DFT results

- CsNi3B3 in Cmcm: r2SCAN calculated energy gap 0.00 eV